Calculated properties

When the (110) Sc5Ge2Te2 surface (space group Cmce, no. 64) (terminated by a half-occupied layer of Sc over Sc and Ge) is calculated with r²SCAN, the work function Φ is 3.0 eV.
We ran r²SCAN on the (100) B2 RuV surface (terminated by Ru over V) and found that its work function Φ is 4.1 eV.